With DFT (r2SCAN), we obtain for Ir2 Li1 Os2 (P63/mmc, #194) a modulus of rigidity (G) of 131 GPa and a tensile modulus of 329 GPa.
With r2SCAN+rVV10, we obtain for Hg1 I6 Pt2 (P-1, #2) a formation energy per atom of -0.19 eV atom⁻¹.